Relaxed structures from a DFT study of one impact of a neutral 15 eV Ar atom on a free monolayer of h-BN; incident along the normal, aimed at a point 0.1 Å from the highest B atom, on a line that passes 0.10 Å from B at the top and 1.38 Å from N at the top

They can include metastable forms, forms that only their symmetry keeps from distorting, and reference structures, such as a clean host or a free molecule. Many lattices were held, and may come from another functional. Learned potentials proposed many of the starting structures, and made any amorphous part.

A slab (75 B and 75 N atoms), relaxed in PBEsol:
150
Lattice="18.7539 -10.8276 0 0 21.6552 0 0 0 14" pbc="T T F"
N 17.504 -10.106 2.026
B 16.254 -9.384 2.027
N 13.753 -7.94 2.026
N 16.253 -7.94 2.026
B 12.503 -7.218 2.026
B 15.003 -7.218 2.026
B 17.504 -7.218 2.026
N 10.002 -5.775 2.026
N 12.503 -5.775 2.026
N 15.003 -5.775 2.026
N 17.504 -5.775 2.026
B 8.752 -5.053 2.027
B 11.252 -5.053 2.026
B 13.753 -5.053 2.026
B 16.254 -5.053 2.027
N 6.251 -3.609 2.026
N 8.752 -3.609 2.026
N 11.252 -3.609 2.026
N 13.753 -3.609 2.026
N 16.254 -3.609 2.026
B 5.001 -2.887 2.027
B 7.502 -2.887 2.027
B 10.002 -2.888 2.026
B 12.503 -2.887 2.027
B 15.003 -2.888 2.026
B 17.504 -2.887 2.027
N 2.501 -1.444 2.026
N 5.001 -1.444 2.026
N 7.502 -1.444 2.026
N 10.002 -1.444 2.026
N 12.503 -1.444 2.026
N 15.003 -1.444 2.026
N 17.504 -1.444 2.026
B 1.25 -0.722 2.027
B 3.751 -0.722 2.026
B 6.251 -0.722 2.027
B 8.752 -0.722 2.026
B 11.252 -0.722 2.027
B 13.753 -0.722 2.027
B 16.254 -0.722 2.026
N 1.25 0.722 2.026
N 3.751 0.722 2.026
N 6.251 0.722 2.026
N 8.752 0.722 2.026
N 11.253 0.722 2.026
N 13.753 0.722 2.026
N 16.253 0.722 2.026
B 0 1.444 2.027
B 2.5 1.443 2.027
B 5.001 1.443 2.026
B 7.502 1.443 2.026
B 10.002 1.443 2.027
B 12.503 1.444 2.027
B 15.003 1.443 2.027
B 17.504 1.443 2.026
N 0 2.887 2.026
N 2.501 2.887 2.026
N 5.001 2.887 2.026
N 7.502 2.887 2.026
N 10.002 2.887 2.026
N 12.503 2.887 2.026
N 15.003 2.887 2.026
N 17.504 2.887 2.026
B 1.25 3.609 2.026
B 3.751 3.609 2.026
B 6.251 3.609 2.026
B 8.752 3.609 2.026
B 11.252 3.609 2.026
B 13.753 3.609 2.026
B 16.253 3.609 2.026
N 1.25 5.053 2.026
N 3.751 5.053 2.026
N 6.251 5.053 2.026
N 8.752 5.053 2.026
N 11.253 5.053 2.026
N 13.753 5.053 2.026
N 16.253 5.053 2.026
B 0 5.775 2.027
B 2.5 5.775 2.027
B 5.001 5.775 2.026
B 7.502 5.775 2.026
B 10.003 5.775 2.027
B 12.503 5.775 2.027
B 15.003 5.775 2.027
B 17.504 5.775 2.026
N 0 7.218 2.026
N 2.501 7.218 2.026
N 5.001 7.218 2.026
N 7.502 7.218 2.026
N 10.002 7.218 2.026
N 12.503 7.218 2.026
N 15.003 7.218 2.026
N 17.504 7.218 2.026
B 1.25 7.94 2.027
B 3.751 7.94 2.026
B 6.251 7.94 2.027
B 8.752 7.94 2.026
B 11.252 7.94 2.027
B 13.753 7.94 2.027
B 16.253 7.94 2.026
N 1.25 9.384 2.026
N 3.751 9.384 2.026
N 6.251 9.384 2.026
N 8.752 9.384 2.026
N 11.252 9.384 2.026
N 13.753 9.384 2.026
N 16.253 9.384 2.026
B 0 10.105 2.027
B 2.501 10.106 2.026
B 5.001 10.106 2.027
B 7.502 10.106 2.027
B 10.002 10.106 2.026
B 12.503 10.105 2.027
B 15.003 10.106 2.026
B 17.504 10.106 2.027
N 0 11.549 2.026
N 2.501 11.549 2.026
N 5.001 11.549 2.026
N 7.502 11.549 2.026
N 10.002 11.549 2.026
N 12.503 11.549 2.026
N 15.003 11.549 2.026
B 1.25 12.271 2.026
B 3.751 12.271 2.027
B 6.251 12.271 2.027
B 8.752 12.271 2.027
B 11.253 12.271 2.026
B 13.753 12.271 2.026
N 1.25 13.715 2.026
N 3.751 13.715 2.026
N 6.251 13.715 2.026
N 8.752 13.715 2.026
N 11.252 13.715 2.026
B 0 14.437 2.026
B 2.501 14.437 2.026
B 5.001 14.437 2.026
B 7.502 14.437 2.026
B 10.002 14.437 2.026
N 0 15.88 2.026
N 2.501 15.88 2.026
N 5.001 15.88 2.026
N 7.502 15.88 2.026
B 1.251 16.602 2.026
B 3.751 16.602 2.027
B 6.251 16.602 2.027
N 1.25 18.046 2.026
N 3.751 18.046 2.026
B 0 18.768 2.027
B 2.501 18.768 2.026
N 0 20.211 2.026

A slab (75 B and 75 N atoms), relaxed in RPBE:
150
Lattice="18.7539 -10.8276 0 0 21.6552 0 0 0 14" pbc="T T F"
N 17.504 -10.106 2.026
B 16.254 -9.384 2.027
N 13.753 -7.94 2.026
N 16.253 -7.94 2.026
B 12.503 -7.218 2.026
B 15.003 -7.218 2.026
B 17.504 -7.218 2.026
N 10.002 -5.775 2.026
N 12.503 -5.775 2.026
N 15.003 -5.775 2.026
N 17.504 -5.775 2.026
B 8.752 -5.053 2.027
B 11.252 -5.053 2.026
B 13.753 -5.053 2.026
B 16.254 -5.053 2.027
N 6.251 -3.609 2.026
N 8.752 -3.609 2.026
N 11.252 -3.609 2.026
N 13.753 -3.609 2.026
N 16.254 -3.609 2.026
B 5.001 -2.887 2.027
B 7.502 -2.887 2.027
B 10.002 -2.888 2.026
B 12.503 -2.887 2.027
B 15.003 -2.887 2.026
B 17.504 -2.887 2.027
N 2.501 -1.444 2.026
N 5.001 -1.444 2.026
N 7.502 -1.444 2.026
N 10.002 -1.444 2.026
N 12.503 -1.444 2.026
N 15.003 -1.444 2.026
N 17.504 -1.444 2.026
B 1.25 -0.722 2.027
B 3.751 -0.722 2.026
B 6.251 -0.722 2.027
B 8.752 -0.722 2.026
B 11.252 -0.722 2.027
B 13.753 -0.722 2.027
B 16.254 -0.722 2.026
N 1.25 0.722 2.026
N 3.751 0.722 2.026
N 6.251 0.722 2.026
N 8.752 0.722 2.026
N 11.253 0.722 2.026
N 13.753 0.722 2.026
N 16.253 0.722 2.026
B 0 1.444 2.027
B 2.5 1.443 2.027
B 5.001 1.443 2.026
B 7.502 1.443 2.026
B 10.002 1.443 2.027
B 12.503 1.444 2.027
B 15.003 1.443 2.027
B 17.504 1.443 2.026
N 0 2.887 2.026
N 2.501 2.887 2.026
N 5.001 2.887 2.026
N 7.502 2.887 2.026
N 10.002 2.887 2.026
N 12.503 2.887 2.026
N 15.003 2.887 2.026
N 17.504 2.887 2.026
B 1.25 3.609 2.026
B 3.751 3.609 2.026
B 6.251 3.609 2.026
B 8.752 3.609 2.026
B 11.252 3.609 2.026
B 13.753 3.609 2.026
B 16.253 3.609 2.026
N 1.25 5.053 2.026
N 3.751 5.053 2.026
N 6.251 5.053 2.026
N 8.752 5.053 2.026
N 11.252 5.053 2.026
N 13.753 5.053 2.026
N 16.253 5.053 2.026
B 0 5.775 2.027
B 2.5 5.775 2.027
B 5.001 5.775 2.026
B 7.502 5.775 2.026
B 10.003 5.775 2.027
B 12.503 5.775 2.027
B 15.003 5.775 2.027
B 17.504 5.775 2.026
N 0 7.218 2.026
N 2.501 7.218 2.026
N 5.001 7.218 2.026
N 7.502 7.218 2.026
N 10.002 7.218 2.026
N 12.503 7.218 2.026
N 15.003 7.218 2.026
N 17.504 7.218 2.026
B 1.25 7.94 2.027
B 3.751 7.94 2.026
B 6.251 7.94 2.027
B 8.752 7.94 2.026
B 11.253 7.94 2.027
B 13.753 7.94 2.027
B 16.253 7.94 2.026
N 1.25 9.384 2.026
N 3.751 9.384 2.026
N 6.251 9.384 2.026
N 8.752 9.384 2.026
N 11.252 9.384 2.026
N 13.753 9.384 2.026
N 16.253 9.384 2.026
B 0 10.105 2.027
B 2.501 10.106 2.026
B 5.001 10.106 2.027
B 7.502 10.106 2.027
B 10.002 10.106 2.026
B 12.503 10.105 2.027
B 15.003 10.106 2.026
B 17.504 10.106 2.027
N 0 11.549 2.026
N 2.501 11.549 2.026
N 5.001 11.549 2.026
N 7.502 11.549 2.026
N 10.002 11.549 2.026
N 12.503 11.549 2.026
N 15.003 11.549 2.026
B 1.25 12.271 2.026
B 3.751 12.271 2.027
B 6.251 12.271 2.027
B 8.752 12.271 2.027
B 11.253 12.271 2.026
B 13.753 12.271 2.026
N 1.25 13.715 2.026
N 3.751 13.715 2.026
N 6.251 13.715 2.026
N 8.752 13.715 2.026
N 11.252 13.715 2.026
B 0 14.437 2.026
B 2.501 14.437 2.026
B 5.001 14.437 2.026
B 7.502 14.437 2.026
B 10.002 14.437 2.026
N 0 15.88 2.026
N 2.501 15.88 2.026
N 5.001 15.88 2.026
N 7.502 15.88 2.026
B 1.251 16.602 2.026
B 3.751 16.602 2.027
B 6.251 16.602 2.027
N 1.25 18.046 2.026
N 3.751 18.046 2.026
B 0 18.768 2.027
B 2.501 18.768 2.026
N 0 20.211 2.026
